formula & symmetry & case & theory & remark & result \\
\hline
Ta2NbWIr & Fmm2 & - & r2SCAN+rVV10+SOC & doubtful: it includes the strain energy of another functional's geometry & mixing energy relative to Ta2W2Ir and Ta2Nb2Ir in the I4/mmm structure -23.82 meV atom⁻¹ \\
Pt4Pd5Zn4 & I4/m & - & GGA-PBEsol & without LO-TO splitting & highest Γ-point phonon frequency 225 cm^-1 \\
Ta3As & I-4 & (100) slab, 12.9 Å film & r²SCAN & - & theoretical band-gap energy 0.00 eV \\
W5Cr3N8 & P3m1 & Ti substituting for Cr (site 1 of 3), 8.33% Ti & r²SCAN & - & mean density of states in a window of roughly ±0.4 eV centred on E_F 0.393 states/eV per atom; spin polarisation near the Fermi level 16.89 %; net spin magnetic moment per cell 22.36 μB; maximum site-projected spin moment 1.817 μB \\